First-principles data

optB88-vdW gives a cadmium atom occupying a gallium lattice site (site 1 of 3) in orthorhombic Ga₃In₃As₂Sb₄ (space group No. 25) (substitution level 1/6) (remark: doubtful: it includes the strain energy of another functional's geometry) a ΔE_sub of 0.55 eV.
r2SCAN predicts that C substituting for N in Ti3Ga2N (space group P4132) (1 in 4) has a ΔE_sub of 2.14 eV.
PBEsol gives a ruthenium atom occupying an iridium lattice site in cubic Ni₇Ir (space group No. 225) (substitution level 1/4) a ΔE_sub of 0.52 eV.
PBEsol predicts that a chlorine atom occupying a fluorine lattice site in cubic LuF₃ (space group No. 221) (substitution level 1/24) has a ΔE_sub of 2.63 eV.
HSE06 gives an indium atom occupying a gallium lattice site in monoclinic Ga₄Pd₈Y (space group No. 12) (substitution level 1/8) a ΔE_sub of 0.70 eV.
r2SCAN predicts that an aluminum atom occupying a nickel lattice site in orthorhombic NiTiP (space group No. 62) (substitution level 1/8) has a ΔE_sub of 1.48 eV.
r2SCAN gives a tellurium atom occupying an arsenic lattice site (site 4 of 4) in monoclinic Ga₃In₃As₄Sb₂ (space group No. 6) (substitution level 1/8) (remark: doubtful) a ΔE_sub of 0.39 eV.
OFR2 predicts that Sn substituting for Sb (site 2 of 3) in SbS (space group P-3m1) (1 in 24) (remark: doubtful: it includes the strain energy of another functional's geometry) has a ΔE_sub of -0.37 eV.